1. CsAlSe$_{2}$ (space group C2/c), (100)-oriented surface, d$_{slab}$ = 10.6 Å: GGA-PBEsol surface formation energy 0.20 J/m2
2. Ta$_{2}$Nb$_{3}$Ru (space group Cmmm), (010)-oriented surface, d$_{slab}$ = 20.4 Å: GGA-PBEsol surface formation energy 2.58 J/m2
3. Sc$_{4}$PtNi$_{2}$Au (space group R$\bar{3}$m), (11$\bar{2}$0)-oriented surface, d$_{slab}$ = 11.4 Å: HSE06 (remark: doubtful: it includes the strain energy of another functional's geometry) surface formation energy 1.28 J/m2
4. AgAl3 (space group P4/nmm), (110) surface, 10.2 Å film: EAM (force field) surface formation energy 0.97 J/m2
5. In$_{5}$As$_{2}$Sb$_{3}$ (space group R$\bar{3}$m), (11$\bar{2}$0)-oriented surface, d$_{slab}$ = 6.1 Å: HSE06 (remark: doubtful: it includes the strain energy of another functional's geometry) surface formation energy 0.42 J/m2
6. Fe2Ga3 (space group P-3m1), (0001) surface, 9.8 Å film: HSE06 (remark: doubtful: it includes the strain energy of another functional's geometry) surface formation energy 1.63 J/m2
7. Ca$_{4}$IrPt (space group C2/c), (001)-oriented surface, d$_{slab}$ = 5.2 Å: MS-PBEl (remark: doubtful: it includes the strain energy of another functional's geometry) surface formation energy 0.46 J/m2
8. AcSCl (space group F$\bar{4}$3m), (110)-oriented surface, d$_{slab}$ = 22.1 Å: r2SCAN+rVV10 surface formation energy 0.63 J/m2
9. YAg$_{2}$Al (space group Fm$\bar{3}$m), (110)-oriented surface, d$_{slab}$ = 4.8 Å: HISS (remark: doubtful: it includes the strain energy of another functional's geometry) surface formation energy 1.07 J/m2
10. PtPd$_{5}$Cu$_{6}$ (space group Cmmm), (010)-oriented surface, d$_{slab}$ = 12.6 Å: r²SCAN surface formation energy 1.66 J/m2
11. La$_{2}$Pd$_{2}$Ge (space group P4/mbm), (101)-oriented surface, d$_{slab}$ = 10.6 Å: r2SCAN+D3(BJ)-ATM surface formation energy 1.14 J/m2
12. zirconium disulfide (space group P2$_{1}$/m), (100)-oriented surface, d$_{slab}$ = 19.2 Å: HISS (remark: doubtful: it includes the strain energy of another functional's geometry) surface formation energy 0.22 J/m2
13. CoCuSn$_{2}$ (space group P$\bar{6}$m2), (11$\bar{2}$0)-oriented surface, d$_{slab}$ = 10.0 Å: HSE12s (remark: doubtful: it includes the strain energy of another functional's geometry) surface formation energy -0.70 J/m2
14. SrScCuSeTe$_{2}$ (space group Cmcm), (110)-oriented surface, d$_{slab}$ = 11.9 Å: r²SCAN surface formation energy 0.51 J/m2
15. Hf2Mn3Ga (space group P63/mmc), (10-10) surface, 12.7 Å film: r²SCAN surface formation energy 1.41 J/m2
16. In$_{2}$Al (space group C2/c), (001)-oriented surface, d$_{slab}$ = 6.7 Å: HSE06 (remark: doubtful: it includes the strain energy of another functional's geometry) surface formation energy 0.51 J/m2
17. MgAu$_{2}$Sn (space group Fm$\bar{3}$m), (110)-oriented surface, d$_{slab}$ = 4.8 Å: r²SCAN surface formation energy 0.56 J/m2
18. Fe$_{3}$CoNi (space group R3m), (11$\bar{2}$0)-oriented surface, d$_{slab}$ = 4.9 Å: PET-OMat-S (machine-learned potential) (remark: not the ground state) surface formation energy 2.36 J/m2
19. YCuOSe (space group P4/nmm), (100)-oriented surface, d$_{slab}$ = 7.7 Å: GGA-PBEsol surface formation energy 0.93 J/m2
20. Sr$_{2}$Pd$_{2}$Zn$_{3}$ (space group C2/m), (010)-oriented surface, d$_{slab}$ = 10.3 Å: r²SCAN surface formation energy 0.94 J/m2
21. ruthenium dinitride (space group Pnnm), (100)-oriented surface, d$_{slab}$ = 4.1 Å: HSE06 (remark: doubtful: it includes the strain energy of another functional's geometry) surface formation energy 2.70 J/m2
22. Mg$_{2}$PtAl (space group P6$_{3}$/mmc), (0001)-oriented surface, d$_{slab}$ = 12.9 Å: PET-OMAD-S (machine-learned potential) surface formation energy 0.88 J/m2
23. Pd$_{3}$S$_{2}$ (space group R32), (0001)-oriented surface, d$_{slab}$ = 10.3 Å: MACE-MPA-0 (machine-learned potential) surface formation energy 0.29 J/m2
24. Ta$_{2}$NbC$_{3}$ (space group Cmcm), (001)-oriented surface, d$_{slab}$ = 8.9 Å: LDA (remark: doubtful: it includes the strain energy of another functional's geometry) surface formation energy 2.14 J/m2
25. SnGe$_{4}$Te$_{5}$ (space group Cm), (010)-oriented surface, d$_{slab}$ = 8.4 Å: PET-OMat-S (machine-learned potential) surface formation energy 0.21 J/m2
26. Y$_{2}$ZnIn (space group Fm$\bar{3}$m), (110)-oriented surface, d$_{slab}$ = 10.3 Å: GGA-PBEsol surface formation energy 1.13 J/m2
27. MnNi$_{3}$ (space group R$\bar{3}$m), (0001)-oriented surface, d$_{slab}$ = 16.2 Å: GGA-PBEsol surface formation energy 2.39 J/m2
28. cubic Rb$_{3}$Bi, (110)-oriented surface, d$_{slab}$ = 9.5 Å: r2SCAN+SOC (remark: doubtful: it includes the strain energy of another functional's geometry) surface formation energy 0.24 J/m2
29. Ca$_{4}$SnP (space group P4/mmm), (101)-oriented surface, d$_{slab}$ = 8.2 Å: r2SCAN+SOC (remark: doubtful: it includes the strain energy of another functional's geometry) surface formation energy 0.52 J/m2
30. Lu$_{2}$S$_{2}$Te (space group Immm), (010)-oriented surface, d$_{slab}$ = 10.4 Å: HISS (remark: doubtful: it includes the strain energy of another functional's geometry) surface formation energy 0.43 J/m2
31. MgPb3S3Se (space group Cm), (010) surface, 10.2 Å film: GGA-PBEsol surface formation energy 0.51 J/m2
32. Ru4Pt3 (space group I4/mmm), (110) surface, 3.8 Å film: r²SCAN surface formation energy 2.70 J/m2